First-principles data

According to PBEsol, the Cd impurity on the (111) surface of Pd (space group Fm-3m) (surface: unreconstructed (557), step type: A, terrace width: 13.4 Å, step length per Cd: 8.2 Å, substitution site: mid-terrace Pd (top layer)) has a height relative to the unrelaxed terrace of 0.25 Å and a nearest Cd–Pd separation of 2.76 Å.
According to PBEsol, adsorbed atomic F on the (111) surface of Cu (space group Fm-3m) (unreconstructed, with the B step (close-packed, with a triangular microfacet), on the vicinal (332) surface with terraces 11.7 Å wide, one F per 7.6 Å of step, with F in the terrace's middle, bonded to 1 Cu of the terrace) has a height relative to the unrelaxed terrace of 1.84 Å and a nearest F–Cu separation of 1.84 Å.
According to PBEsol, the Au impurity on the (111) surface of Ni (space group Fm-3m) (non-reconstructed (557) slab, (100)-type close-packed steps, terraces 12.0 Å across, Au_ad in a terrace hcp site, line density 1/(7.3 Å) parallel to the step) has a height relative to the unrelaxed terrace of 2.01 Å and a nearest Au–Ni separation of 2.49 Å.
At the PBEsol level, the In impurity on the (110) surface of Mo (space group Im-3m) (In embedded in the topmost layer midway between steps, replacing one Mo, In–In spacing 8.1 Å parallel to the steps, which run along [1-11] between 11.5 Å terraces on non-reconstructed vicinal (5 4 -1)) shows a height relative to the unrelaxed terrace of 0.55 Å and a nearest In–Mo separation of 2.86 Å.
At the PBEsol level, atomic fluorine adsorbed on the (0001) surface of Ru (space group P63/mmc) (unreconstructed, with the A step (close-packed, with a square microfacet), on the vicinal (01-19) surface with terraces 10.5 Å wide on average, between A and B steps in turn, one F per 8.1 Å of step, with F in the terrace's middle, bonded to 1 Ru of the terrace) shows a height relative to the unrelaxed terrace of 1.89 Å and a nearest F–Ru separation of 1.93 Å.
According to PBEsol, atomic hydrogen adsorbed on the (111) surface of Pt (space group Fm-3m) (H adsorbed in the fcc site at the terrace center, coordinated to 3 terrace Pt atoms, on unreconstructed stepped (557) with 13.6 Å terraces and close-packed, square-microfacet A steps, one H every 8.3 Å along the step direction) has a height relative to the unrelaxed terrace of 0.95 Å and a nearest H–Pt separation of 1.84 Å.
At the PBEsol level, atomic oxygen adsorbed on the (111) surface of Rh (space group Fm-3m) (surface: vicinal (332) (unreconstructed), step: B (close-packed, triangular microfacet), terrace width: 12.3 Å, coverage: 1 O/8.0 Å of step, site: mid-terrace fcc hollow, coordination: 3 Rh_terrace) shows a height relative to the unrelaxed terrace of 1.23 Å and a nearest O–Rh separation of 1.98 Å.